Computed values

- Si(100)-2×1 slab with the dangling bond of every dimer atom saturated by one H, reaction Si-H* + TaCl5 → Si-TaCl4* + HCl (ligand exchange on a hydrogen-ended surface), 1.18 nm² supercell: HSE06-D3(BJ)//r2SCAN+rVV10 with a ωB97M-V cluster correction (remark: not checked against measurements) adsorption energy before reaction (negative if bound) -0.94 eV, reaction energy (from the separated reactants to the separated products) 0.26 eV, reaction energy (from the separated reactants to the adsorbed products, before desorption) 0.13 eV, desorption energy of the gaseous product 0.12 eV
- (101)-oriented alpha-cristobalite SiO2 with a silanol number of 4.9 OH/nm2 (all single silanols), reaction O-SiHCl2* + H → O-SiCl2* + H2 (hydrogen abstraction by a radical; following O-H* + SiHCl3 → O-SiHCl2* + HCl; the grafted Si is bonded to one O of the surface), 1.63 nm² supercell: RPBE//r2SCAN+rVV10 (remark: not checked against measurements; no other adsorption site was searched) adsorption energy before reaction (negative if bound) 0.01 eV